DFT results

Crystal & Space group & Functional & Result \\
\hline
Cs2ScU3O12 & R-3m & r2SCAN & electrons per atom (filled shells, Cs 5p) 5.9; band centre from the Fermi level (filled shells, Cs 5p) -6.72 eV; electrons per atom (filled shells, Sc 3d) 1.1; band centre from the Fermi level (filled shells, Sc 3d) -2.79 eV; electrons per atom (filled shells, U 6d) 1.7; band centre from the Fermi level (filled shells, U 6d) -3.13 eV \\
orthorhombic CaMg3Zn4 intermetallic & Pmma, No. 51 & r2SCAN & electrons per atom (filled shells, Zn 3d) 10; band centre from the Fermi level (filled shells, Zn 3d) -7.49 eV \\
trigonal Li2SrGeO4 & P3_121, No. 152 & r2SCAN & electrons per atom (filled shells, Ge 4s) 0.5; band centre from the valence band top (filled shells, Ge 4s) -5.80 eV; electrons per atom (filled shells, Ge 4p) 1.0; band centre from the valence band top (filled shells, Ge 4p) -3.03 eV; electrons per atom (filled shells, O 2p) 5.2; band centre from the valence band top (filled shells, O 2p) -1.36 eV \\
rhombohedral cesium manganese fluoride Cs4MnF6 & R-3c, No. 167 & r2SCAN+U & electrons per atom (filled shells, Cs 5p) 5.9; band centre from the valence band top (filled shells, Cs 5p) -7.60 eV; electrons per atom (filled shells, Mn 3d) 5.2; band centre from the valence band top (filled shells, Mn 3d) -1.71 eV; electrons per atom (filled shells, F 2p) 5.8; band centre from the valence band top (filled shells, F 2p) -3.28 eV \\
cubic Y6Al2ON & Fm-3m, No. 225 & r2SCAN & electrons per atom (filled shells, N 2p) 4.1; band centre from the Fermi level (filled shells, N 2p) -4.23 eV \\
ZrSeI & Pmmn & r2SCAN+rVV10 & electrons per atom (filled shells, Zr 4d) 3.0; electrons per atom (filled shells, Se 4p) 4.5; band centre from the Fermi level (filled shells, Se 4p) -4.32 eV; electrons per atom (filled shells, I 5p) 5.2; band centre from the Fermi level (filled shells, I 5p) -3.33 eV \\
rhombohedral Sb4S3 & R-3m, No. 166 & r2SCAN+rVV10 & electrons per atom (filled shells, Sb 5s) 1.9; band centre from the Fermi level (filled shells, Sb 5s) -9.11 eV; electrons per atom (filled shells, Sb 5p) 2.7; electrons per atom (filled shells, S 3p) 4.6; band centre from the Fermi level (filled shells, S 3p) -3.79 eV \\
pyrargyrite (Ag3SbS3) & - & r2SCAN & electrons per atom (filled shells, Ag 4d) 9.8; band centre from the valence band top (filled shells, Ag 4d) -3.92 eV; electrons per atom (filled shells, Sb 5s) 1.8; band centre from the valence band top (filled shells, Sb 5s) -9.14 eV; electrons per atom (filled shells, Sb 5p) 2.5; electrons per atom (filled shells, S 3p) 4.8 \\
tetragonal Pd7Ge2Te & I4/mmm, No. 139 & r2SCAN & electrons per atom (filled shells, Pd 4d) 9.3; band centre from the Fermi level (filled shells, Pd 4d) -3.17 eV; electrons per atom (filled shells, Ge 4s) 1.4; band centre from the Fermi level (filled shells, Ge 4s) -9.67 eV; electrons per atom (filled shells, Ge 4p) 2.7; band centre from the Fermi level (filled shells, Ge 4p) -4.40 eV \\
rhombohedral nickel scandium tin oxide Ni2ScSnO6 & R3, No. 146 & r2SCAN+U & electrons per atom (filled shells, Sn 5p) 0.9; band centre from the Fermi level (filled shells, Sn 5p) -4.70 eV; electrons per atom (filled shells, O 2p) 5.0; band centre from the Fermi level (filled shells, O 2p) -3.20 eV \\
La2Pt4Ge3Bi & P-4m2 & r2SCAN & electrons per atom (filled shells, Ge 4s) 1.5; band centre from the Fermi level (filled shells, Ge 4s) -8.99 eV; electrons per atom (filled shells, Ge 4p) 2.8; band centre from the Fermi level (filled shells, Ge 4p) -3.72 eV; electrons per atom (filled shells, Bi 6s) 1.7; band centre from the Fermi level (filled shells, Bi 6s) -11.52 eV \\
Nb5V3S20 & Cm & r2SCAN+rVV10 & electrons per atom (filled shells, Nb 4d) 3.9; electrons per atom (filled shells, V 3d) 3.7; band centre from the Fermi level (filled shells, V 3d) -2.34 eV; electrons per atom (filled shells, S 3p) 4.3; band centre from the Fermi level (filled shells, S 3p) -3.93 eV \\